According to r²SCAN, Sr4TaP (P21/m) has a crystallographic density Dx of 3.75 g/cc, a formation energy with respect to competing phases of 66 meV/atom, a cohesive energy per atom of 3.55 eV atom⁻¹ and a total density of states (TDOS) at EF of 0.37 per eV per atom.